amorphous InGaZnO4, H atom (neighbours Zn at 1.65 Å (which has 3 O), Zn at 1.82 Å (3 O); nearest O at 2.68 and 2.74 Å) at an O vacancy holding one H (charge 0; as H on metal; the missing O was bonded to 1 In and 3 Zn; nearest metals Zn at 1.7 Å, Zn at 1.9 Å, Zn at 2.6 Å, In at 2.7 Å and Ga at 3.2 Å) / LAK on r2SCAN geometries (remark: a learned potential made the glass; this form is never the stable one in HSE06) / s-like net spin within the atom's PAW radius 0.001 electrons
amorphous gallium zinc oxide with an atomic Ga:Zn ratio of 1:5, Ga atom (neighbours O at 1.79, 1.84 and 1.85 Å; nearest metal Zn at 2.94 Å; 1.78 Å from the defect) with the most spin in its sphere at an O vacancy (charge +1; the missing O was bonded to 1 Ga and 2 Zn; nearest metals Ga at 1.8 Å, Zn at 1.9 Å, Zn at 2.0 Å, Zn at 3.2 Å and Ga at 3.2 Å) / DFT-r2SCAN (remark: a learned potential made the glass; this form is never the stable one in HSE06) / s-like net spin within the atom's PAW radius 0.028 electrons / p-orbital spin population in the atom's PAW sphere 0.053 electrons / d-orbital spin population in the atom's PAW sphere 0.015 electrons
amorphous gallium zinc oxide with an atomic Ga:Zn ratio of 5:1, O atom (neighbours Ga at 1.84 Å (which has 5 O), Ga at 1.89 Å (3 O), Zn at 1.97 Å (5 O); 3.1 Å from the defect) at an O vacancy holding one H (charge 0; as H on metal; the missing O was bonded to 2 Ga and 1 Zn; nearest metals Ga at 1.9 Å, Ga at 2.0 Å, Zn at 2.3 Å, Ga at 3.2 Å and Ga at 3.3 Å) / DFT-r2SCAN (remark: a learned potential made the glass; it may ionize in a larger cell; this form is never the stable one in HSE06) / s-like net spin within the atom's PAW radius 0.007 electrons / p-orbital spin population in the atom's PAW sphere 0.047 electrons
amorphous indium gallium zinc oxide with an atomic ratio of In:Ga:Zn = 1:3:2, Zn atom (neighbours O at 1.92, 1.94 and 2.09 Å; H at 1.66 Å; nearest metal Ga at 2.80 Å; 1.66 Å from the defect) at an O vacancy holding one H (charge 0; as H on metal; the missing O was bonded to 2 Ga and 1 Zn; nearest metals Ga at 1.7 Å, Ga at 1.8 Å, Zn at 2.0 Å, Ga at 3.5 Å and Zn at 3.6 Å) / DFT-r2SCAN (remark: a learned potential made the glass; this form is never the stable one in HSE06) / s-like net spin within the atom's PAW radius 0.003 electrons / p-orbital spin population in the atom's PAW sphere 0.008 electrons / d-orbital spin population in the atom's PAW sphere 0.016 electrons